Calculated properties

compound, case, functional, result
gaseous GeH3(iBu), name: isobutylgermane, ωB97M-V without VV10//ωB97X-D3(BJ), permanent dipole moment 0.85 D
gaseous Si(CH3)2(NH2)(N(CH3)2), -, ωB97X-D3(BJ), total dipole moment 0.47 D
gaseous SiCl4(C2H4), -, PBE0-D3(BJ), dipole moment μ 0.20 D; ε_HOMO -7.91 eV; calculated ε_LUMO − ε_HOMO 7.07 eV; ZPVE 155.3 kJ/mol; absolute entropy at 298 K (standard state) 454 J/(mol K); harmonic frequency of the mode with the highest IR intensity 617 1/cm
gaseous Zr(vinyl)Cl3, name: trichloro(vinyl)zirconium, ωB97M-V without VV10//ωB97X-D3(BJ), permanent dipole moment 3.11 D
gaseous Ga(SMe)3, name: tris(methanethiolato)gallium, ωB97M-V without VV10//ωB97X-D3(BJ), permanent dipole moment 0.03 D
gaseous Ru(SiH2Cl)Cl(CO)4, -, ωB97X-D3(BJ), total dipole moment 3.99 D
gaseous ZnMe(nPr), -, PBE0-D3(BJ), dipole moment μ 0.26 D; ε_HOMO -6.80 eV; calculated ε_LUMO − ε_HOMO 6.49 eV; ZPVE 336.3 kJ/mol; absolute entropy at 298 K (standard state) 379 J/(mol K); harmonic frequency of the mode with the highest IR intensity 3023 1/cm
gaseous SnF3(NH2), name: amidotrifluorotin, ωB97M-V without VV10//ωB97X-D3(BJ), permanent dipole moment 3.65 D
gaseous Al(allyl)Cl2, -, PBE0-D3(BJ), dipole moment μ 2.66 D; ε_HOMO -7.36 eV; calculated ε_LUMO − ε_HOMO 6.17 eV; ZPVE 192.5 kJ/mol; absolute entropy at 298 K (standard state) 382 J/(mol K); harmonic frequency of the mode with the highest IR intensity 639 1/cm
gaseous MoOF3, -, ωB97X-D3(BJ), total dipole moment 1.41 D
gaseous SiH3(OEt), -, PBE0-D3(BJ), dipole moment μ 1.12 D; ε_HOMO -8.11 eV; calculated ε_LUMO − ε_HOMO 7.93 eV; ZPVE 250.7 kJ/mol; absolute entropy at 298 K (standard state) 325 J/(mol K); harmonic frequency of the mode with the highest IR intensity 2196 1/cm
gaseous InH(NMe2), name: (dimethylamido)hydridoindium, ωB97M-V without VV10//ωB97X-D3(BJ), permanent dipole moment 0.45 D
"O–Zn pair (neutral atoms, isolated)", "lowest electronic state found, positive if the Zn end is positive", scalar-relativistic r2SCAN, electric dipole moment μ(r = 0.9 Å) -0.20 D; electric dipole moment μ(r = 1 Å) 0.92 D; electric dipole moment μ(r = 1.1 Å) 2.02 D; electric dipole moment μ(r = 1.2 Å) 2.98 D; electric dipole moment μ(r = 1.3 Å) 3.75 D; electric dipole moment μ(r = 1.4 Å) 4.35 D
gaseous Si(NHiPr)(OMe)3, -, PBE0-D3(BJ), dipole moment μ 0.97 D; ε_HOMO -6.83 eV; calculated ε_LUMO − ε_HOMO 6.62 eV; ZPVE 630.5 kJ/mol; absolute entropy at 298 K (standard state) 539 J/(mol K); harmonic frequency of the mode with the highest IR intensity 1150 1/cm
gaseous AsH2(OiPr), name: isopropoxyarsine, ωB97M-V without VV10//ωB97X-D3(BJ), permanent dipole moment 1.32 D
"N–Rh pair (neutral atoms, isolated)", "lowest electronic state found, positive if the Rh end is positive", scalar-relativistic r2SCAN, electric dipole moment μ(r = 0.45 Å) 1.36 D; electric dipole moment μ(r = 0.5 Å) -2.62 D; electric dipole moment μ(r = 0.6 Å) -2.39 D; electric dipole moment μ(r = 0.7 Å) -5.21 D; electric dipole moment μ(r = 0.8 Å) -4.94 D; electric dipole moment μ(r = 0.9 Å) -4.40 D
"P–K pair (neutral atoms, isolated)", "lowest electronic state found, positive if the K end is positive", scalar-relativistic r2SCAN, electric dipole moment μ(r = 0.15 Å) -1.11 D; electric dipole moment μ(r = 0.2 Å) -0.99 D; electric dipole moment μ(r = 0.25 Å) -0.64 D; electric dipole moment μ(r = 0.3 Å) -0.71 D; electric dipole moment μ(r = 0.35 Å) 1.16 D; electric dipole moment μ(r = 0.4 Å) 0.91 D
gaseous Mo(C6H6)2, "from the crystal with space group Pa-3, 4 formula units per primitive cell, hypothetical packing copied from the Cr analogue", rev-vdW-DF2, permanent dipole moment 0.00 D; lowest harmonic wavenumber 34 1/cm; mean bond length ⟨d(Mo–C)⟩ 2.278 angstrom
gaseous SiH2I2, -, PBE0-D3(BJ), total dipole moment 0.81 D; ε_HOMO -7.76 eV; calculated HOMO–LUMO separation 6.26 eV; zero-point vibrational energy 49.0 kJ/mol; standard molar entropy S°_m(298 K) 326 J/(mol K)
gaseous RhH(CH2CHCH2)(SiHCl2)(CO), -, ωB97X-D3(BJ), total dipole moment 4.10 D
"Cr–Pt pair (neutral atoms, isolated)", "lowest electronic state found, positive if the Pt end is positive", scalar-relativistic r2SCAN, electric dipole moment μ(r = 1.3 Å) 0.62 D; electric dipole moment μ(r = 1.4 Å) 0.43 D; electric dipole moment μ(r = 1.5 Å) -0.05 D; electric dipole moment μ(r = 1.6 Å) -0.55 D; electric dipole moment μ(r = 1.8 Å) -1.68 D; electric dipole moment μ(r = 2 Å) -2.80 D
gaseous Mo(NtBu)2H(NMe2), -, PBE0-D3(BJ), dipole moment μ 2.14 D; ε_HOMO -6.56 eV; calculated ε_LUMO − ε_HOMO 5.51 eV; ZPVE 899.0 kJ/mol; absolute entropy at 298 K (standard state) 599 J/(mol K); harmonic frequency of the mode with the highest IR intensity 1273 1/cm
"K–Cr pair (neutral atoms, isolated)", "lowest electronic state found, positive if the Cr end is positive", scalar-relativistic r2SCAN, electric dipole moment μ(r = 0.5 Å) -1.06 D; electric dipole moment μ(r = 0.6 Å) 0.96 D; electric dipole moment μ(r = 0.7 Å) 2.73 D; electric dipole moment μ(r = 0.8 Å) 1.71 D; electric dipole moment μ(r = 0.9 Å) 1.53 D; electric dipole moment μ(r = 1 Å) 0.82 D
gaseous RuO3, -, PBE0-D3(BJ), dipole moment μ 0.00 D; ε_HOMO -8.79 eV; calculated ε_LUMO − ε_HOMO 3.82 eV; ZPVE 22.3 kJ/mol; absolute entropy at 298 K (standard state) 286 J/(mol K); harmonic frequency of the mode with the highest IR intensity 992 1/cm